DFT results

With HSE, we obtain for orthorhombic ordered Cs1.5Rb0.5Te [No. 26] a computed bandgap of 2.58 eV. With r2SCANh, we obtain for tetragonal AgF6LiNi [No. 102] a computed bandgap of 1.30 eV. With r2SCAN+rVV10, we obtain for monoclinic F4Rb3SbSe2 [No. 5] a computed bandgap of 1.98 eV. With r2SCAN+U+rVV10, we obtain for tetragonal Cl4Cs2F2Mn [No. 139] a computed bandgap of 1.25 eV.